{"compound": "TiAl3-type NbGa₃", "system": "on the lattice of NbAl3", "method": "GGA-PBEsol", "mean distance to the nearest neighbour [Å]": 2.703, "mean distance from the Ga site to its 12 nearest neighbours [Å]": 2.815}
{"compound": "Heusler YAu2In", "space_group": "Fm-3m", "method": "PET-OMAD-S (machine-learned potential)", "shear modulus (Hill average) [GPa]": 25.55, "Young's modulus (Hill average) [GPa]": 70.62, "elastic constant C11 [GPa]": 120.5, "elastic constant C12 [GPa]": 89.71, "elastic constant C44 [GPa]": 35.89, "Poisson's ratio (Hill average)": 0.382}
{"compound": "rock-salt BaS", "system": "-1.6% biaxial strain in the (110) plane", "method": "GGA-PBEsol", "calculated smallest direct gap [eV]": 2.007, "experiment": "unstrained BaS (NaCl type, Fm-3m): smallest direct gap = 3.94 eV (single crystal, 2 K, direct gap at X point)"}
{"compound": "NaN3", "space_group": "R-3m", "method": "GGA-PBEsol", "remark": "without LO-TO splitting", "highest zone-center phonon [cm⁻¹]": 2251}